Computed values

Q: What does r²SCAN ΔSCF on r²SCAN+rVV10 geometries give for an F atom (bonded to Hf, and to Co of the surface; one of 2 alike) of intact adsorbed HfF4 on uncovered (0001) face of cobalt (surface coverage 1.19 nm⁻²) (remark: not checked against measurements)?
A: The core-level F 1s binding-energy shift (relative to F bonded to Hf in gaseous HfF4, after adding the adsorbate-free surface's work function) is -3.50 eV, the initial-state part of the F 1s shift (relative to F bonded to Hf in gaseous HfF4, after adding the adsorbate-free surface's work function) is -0.45 eV and the final-state (screening) part of the F 1s shift (relative to F bonded to Hf in gaseous HfF4, after adding the adsorbate-free surface's work function) is -3.05 eV.

Task: estimate the HSE06 ΔSCF on r²SCAN+rVV10 geometries result for an F atom (bonded to B; one of 3 alike) of intact adsorbed BF3 on Si(100)-(2×1) with every dimer capped by one NH₂ and one H, the NH₂ groups aligned on one side of the row (surface coverage 0.85 nm⁻²) (remark: not checked against measurements).
Answer: core-level F 1s binding-energy shift (relative to F bonded to B in gaseous BF3) -4.79 eV